DFT results

Within r2SCAN+D3(BJ)-ATM, Ba<sub>2</sub>Si<sub>3</sub>O<sub>8</sub> (#4) (-0.75% (001) biaxial strain) is found to have a calculated band gap of 5.3 eV.